Simulation summary

HSE06 gives an interstitial C atom close to the interface between Al2O3 and 4H-SiC(0001) (1.1 Å inside the a-Al2O3 layer, measured from interface 1 with the Si-face (0001) of 4H-SiC, charge +2: bonded to 1 Al + 2 O, charge -2: bonded to 3 Al + 1 O) (remark: one site in one model; a metastable level; includes a wider rearrangement of the stack; its depth differs with its charge; this method missed its lab check; includes rebonding) a vertical transition level for charge 0 to -1 above the VBM of 4H-SiC of 3.48 eV, a lattice relaxation energy following the vertical 0 → -1 transition of 0.82 eV, a vertical transition level for charge -1 to 0 above the VBM of 4H-SiC of 0.71 eV, a lattice relaxation energy following the vertical -1 → 0 transition of 1.95 eV and a ΔQ = (Σ mi ΔR_i²)^½ between charge states 0 and -1 of 18.4 amu^½ Å.
HSE06 predicts that the Si vacancy (V_Si) near the SiO2/4H-SiC(1-100) interface (depth 1.0 Å on the 4H-SiC side of interface 1, 3C+1O coordination) (remark: one site in one model; one charge is only metastable; the defect moves or rebonds away from this site; includes a wider rearrangement of the stack; its rebonding leaves an atom further out short of a bond; not converged with the cell's size; this method missed its lab check; includes rebonding) has a vertical transition level for charge -2 to -1 above the VBM of 4H-SiC of 2.83 eV, a lattice relaxation energy following the vertical -2 → -1 transition of 0.91 eV and a ΔQ = (Σ mi ΔR_i²)^½ between charge states -1 and -2 of 8.4 amu^½ Å.